Calculated properties

second transition structure in the reaction where H3PO4 cleaves the Si–N bond of Si(NH2)3–NHSiF3 (a molecular model of silicon nitride) in water, 3 further explicit waters, etchant at 1 mol/L, associative path; at this point: 3 H transfers by B3LYP-D4/C-PCM -> Si(central)–N(leaving) bond length 1.762 Å, absolute value of the imaginary frequency 702 cm⁻¹
near-surface diffusion of atomic O into the Cu(111) slab, from the most stable adsorbed state of O to its most stable absorbed state at depth ≤ 2.15 Å, at 2.0 atoms/nm² by r2SCAN+rVV10 on rescaled rev-vdW-DF2 geometries -> overall activation barrier Ea (not ZPE-corrected) 1.64 eV
cleavage of the Ge–Te bond by H3PO4 in water for the GeH2(OH)-TeGeH3 cluster model of GeTe, 1 M etchant, +3 explicit H2O, direct reaction, no adduct formed by ωB97M-V/C-PCM//B3LYP-D4 (remark: this method missed its lab check) -> Gibbs free energy of the reactant complex relative to the separated reactants at 25 °C 22.2 kJ mol⁻¹, Gibbs free energy of the product complex relative to the separated reactants at 25 °C 61.7 kJ mol⁻¹
bare monoclinic HfO2(001), ordered monolayer of the amine C12H27N (R-NH2 → RNH2*, R = dodecyl), 3.79 molecules per nm², 1 per cell by BEEF-vdW on rev-vdW-DF2 geometries (remark: not checked against measurements) -> average reaction energy per adsorbate (uncoated surface and gas as reference, negative = favourable) -1.93 eV
amorphous Al2O3 with 7.2×10¹⁴ OH/cm², reaction O-H* + HfCpCl3 → O-Hf(C5H5)Cl2* + HCl (HfCpCl3 = trichloro(cyclopentadienyl)hafnium), A = 1.11 nm², P = 10 Pa by transition-state theory on ωB97M-V//r2SCAN+rVV10 (remark: r2SCAN+rVV10 missed its lab check on sticking probabilities; a higher saddle may lie on the way; a lower path may exist; one patch of a glass that a learned potential made; other bonds change too; the slab has a lower form; with estimated vibrations) -> base-10 logarithm of the reverse rate coefficient in s⁻¹ at 250 °C 9.7, decadic logarithm of the reaction probability per incident molecule at 250 °C 0.0
wurtzite zinc oxide, C substituting for O (C(O)), charge -1, spin 1/2, about C1 symmetry, nucleus: Zn with 1 C at 1.95 Å and 3 O at 1.99 to 2.03 Å, 1.95 Å from the atom with the most spin by DD-PBE0 on HSE06 geometries (remark: the isotropic part lacks core polarization) -> isotropic part of the zinc-67 hyperfine coupling 42.4 MHz, axial hyperfine parameter b(⁶⁷Zn) (where A∥ = a + 2b) 6.32 MHz
the reaction Ta(N(CH3)2)3(NH3)* → Ta(N(CH3)2)2(NH3)* + N(CH3)2* on N-terminated ε-TaN(10-11) by rev-vdW-DF2 -> Ta-N separation at the saddle point for the dissociating bond 3.01 Å, TS imaginary mode frequency with a frozen slab (absolute value) 63 cm⁻¹, net Bader charge of the adsorbate at the transition state -0.13 e, ΔZPE‡ (forward) -0.04 eV
Si(111), with one Br on each top Si atom, etch step (*Si)3SiBr + H2O(g) → (*Si)2SiBr(OH) + *SiH (H2O breaking the Si-Si back bond), 1.15 nm² cell by transition-state theory on RPBE//r2SCAN+rVV10 (remark: r2SCAN+rVV10 missed its lab check on barriers; a higher saddle may lie on the way) -> log10 of the elementary-step rate per free surface site in s⁻¹ from the gas at p = 1 Torr and T = 25 °C -52.3, log10 of the elementary-step rate per free surface site in s⁻¹ from the gas at p = 1 Torr and T = 250 °C -29.1, log10 of the elementary-step rate per free surface site in s⁻¹ from the gas at p = 1 Torr and T = 600 °C -16.6
Co(tmeda)Cl2 adsorbed on Co/Si-terminated CoSi(100), tmeda: tetramethylethylenediamine by RPBE//rev-vdW-DF2 (remark: the same calculation in rev-vdW-DF2 missed its lab check) -> adsorption energy (negative values indicate binding) -1.14 eV, formation energy referenced to solid Co and gas-phase CH4, NH3, HCl and H2 5.52 eV
3C-SiC (F-43m) with Al on 0.926% of the C sites (4.5×10²⁰ cm⁻³), periodic array of neutral dopants, at the undoped r2SCAN lattice, no spin-orbit coupling by LAK on r2SCAN geometries (remark: not checked against measurements) -> theoretical band gap of the pristine host 2.135 eV
bixbyite-structure In2O3(111) fluorinated to 3.4 F per nm², reaction In(OCH3)2* + F* + CH3OH(g) → In(OCH3)3* + HF(g) at a top In atom (originally bonded to 3 O and 3 F), 1.78 nm² supercell by r2SCAN+rVV10 (remark: not checked against measurements) -> ΔE_uptake of the ligand 0.19 eV
Nb5N6 (space group P63/mcm), DFT-r2SCAN optimised crystal structure by LAK -> a-axis ρ₀λ figure of merit in the constant-mean-free-path approximation 21.0 ×10⁻¹⁶ Ω m², ρ₀λ product along c (constant mean free path approximation) 15.0 ×10⁻¹⁶ Ω m², ρλ product (constant mean free path, from the direction-averaged conductivity) 18.5 ×10⁻¹⁶ Ω m²
hydroxylated m-ZrO2(-111) slab carrying 4.5 bridging OH per nm², reaction O-H* + MoO2Cl2 → O-MoO2Cl* + HCl at a full inhibitor layer of butylphosphonic acid (bound by BuPO3H2 + OH* → PC4H10O3* + H2O; 4.5 per nm²), surface cell area 1.33 nm² by rev-vdW-DF2//r2SCAN+rVV10 (remark: not checked against measurements; from a constrained structure, not a true saddle; the reference layer relaxed to a lower form) -> transition-state energy relative to the separated reactants 3.12 eV, activation barrier from the adsorbed state 3.56 eV, transition-state energy difference between the inhibited and uninhibited surfaces (inhibited − uninhibited, each at its best site) 4.83 eV
H_i in the interfacial region of Si4O5N2 on Si(001), 2.4 Å into Si, measured from interface 1, 2 Si bonds (q = +1), 1 Si bonds (q = -1) by HSE06 (remark: one site in one model; its depth differs with its charge; this method missed its lab check) -> +1/-1 trap level above the silicon valence band edge 0.86 eV, distance of the (+1/-1) trap level below EC of Si 0.27 eV, (+1/-1) charge transition level above the a-Si4O5N2 VBM 3.36 eV, E_CBM(a-Si4O5N2) − ε(+1/-1) 2.64 eV
gas-phase reaction MoOF4 + Si(OH)2(OSiH3)2 → Mo(OSi(OH)(OSiH3)2)(OH)F4, second reactant: a molecular model of a geminal silanol; surface modeled: silica by PW6B95-D3(BJ)//ωB97X-D3(BJ) (remark: not checked against measurements) -> H(products) − H(reactants) at 298 K 6.7 kJ mol⁻¹
the gas-phase dissociative ionization e⁻ + SiMe2(NH2) → SiMe2 + NH2⁺ + 2 e⁻ by B2GP-PLYP-D3(BJ)//ωB97X-D3(BJ) (remark: not checked against measurements) -> 0 K thermochemical threshold energy 14.55 eV
Ru (ruthenium) (space group P63/mmc), freestanding NW (wire axis ∥ [2-1-10], D = 0.94 nm), periodic cell containing 14 atoms by r2SCAN (remark: not checked against measurements; magnetic here, unlike the bulk, perhaps spuriously) -> energy ΔE above the bulk crystalline phase (T = 0 K) 1.183 eV/atom, surface excess energy based on nominal area at 0 K 3.30 J m⁻²
crystalline silicon (Fd-3m) with 3.9×10²⁰ cm⁻³ of nitrogen impurities occupying 0.781% of the lattice sites, periodic impurity array (q = 0), undoped r2SCAN latt. params., site sym. 3m by r2SCAN (remark: another form is close in energy, and other methods may prefer it) -> mean normal strain (εxx + εyy + εzz)/3 on freeing the cell -0.229 %, relative change in lattice parameter per unit dopant concentration -5.91 Å³
H atom transfer from adsorbed CH2CHCHCHCCH to the Al-terminated θ-CuAl2(001) surface, leaving CHCHCHCHCCH* by r2SCAN+rVV10//rev-vdW-DF2 (remark: not checked against measurements) -> reaction energy with each species adsorbed separately 0.09 eV
IrAl (CsCl prototype), Σ3 (112)[1-10] symmetric tilt grain boundary, Cl on Ir site, 0.88 nm² per solute atom by r2SCAN (remark: not checked against measurements) -> impurity segregation energy at the most favourable site with respect to a substitutional lattice site in bulk IrAl (negative = exothermic) -1.52 eV
the reaction SiF3CH3* → CH3* + SiF3* on Si-terminated Mo3Si(110) by harmonic transition-state theory on optB88-vdW//rev-vdW-DF2 (remark: the same calculation in rev-vdW-DF2 missed its lab check on barriers; DFT didn't follow the whole path) -> log10(k1/s⁻¹), forward step, T = 200 °C -0.5, log10(k1/s⁻¹), forward step, T = 300 °C 1.4, log10(k1/s⁻¹), forward step, T = 400 °C 2.8, base-10 logarithm of the per-site reverse rate constant in s⁻¹ at 300 °C and unit coverages -0.7, log10 γ at 300 °C, γ = reaction probability per gas-surface collision -10.9
Sc–Mo pair (neutral atoms, isolated), lowest state found, referenced to the free atoms by scalar-relativistic PBE0 (remark: not checked against measurements) -> interatomic potential energy U(r) at r = 1.2 Å 41.85 eV, interatomic potential energy U(r) at r = 1.3 Å 24.84 eV, interatomic potential energy U(r) at r = 1.4 Å 14.06 eV, interatomic potential energy U(r) at r = 1.5 Å 7.435 eV, interatomic potential energy U(r) at r = 1.6 Å 3.574 eV, interatomic potential energy U(r) at r = 1.8 Å -0.183 eV
wurtzite AlN with B on 16.7% of the cation sites, stress-free, one quasi-random Al40B8N48 cell, lowest unconstrained path found for polarization reversal in 48 formula units by r2SCAN (remark: not checked against measurements) -> activation barrier for ferroelectric switching 77.7 meV per formula unit
SiCl4 on an initially clean TiO2(101) surface, anatase polymorph, coverage 0.86 per nm², reacted: split into SiCl3 (on O and Ti) and Cl (on Ti), 1 Si-Cl bond opened by HSE06-D3//r2SCAN+rVV10 (remark: not checked against measurements; other products may be lower) -> energy of reactive adsorption from the gas phase, negative for exothermic adsorption -1.81 eV